{"formula": "GdAl₀.₂₅Sc₀.₇₅O₃", "sg": "No. 62", "case": "randomly substituted solid solution", "xc": "DFT-HSE06", "computed E_g [eV]": 6.25}
{"formula": "Cu2ZnSn0.25Ge0.75S4", "sg": "I-4", "case": "random alloy", "xc": "DFT-HSE06", "computed E_g [eV]": 1.72}